Simulation summary

crystal	space group	case	functional	d_NN(Pd–Te) at q = 0 [Å]
2H-MoTe2	P63/mmc	interstitial Pd	DD-RSH-CAM	2.52